DFT results

## AlN (aluminium nitride), W_{Al}, net spin 3 μB at charge 0 and 4 μB at charge -1
DD-r²SCAN results
remark: the spin is unsure; such values missed their lab check
E_em^vert (e⁻ capture, initial q = 0): 0.85 eV
vertical photoionisation energy for electron release from charge state -1: 2.59 eV
vertical PL energy, valence band hole captured by the defect at q = -1: 4.06 eV
Franck-Condon photoionization energy for hole release from charge 0: 5.80 eV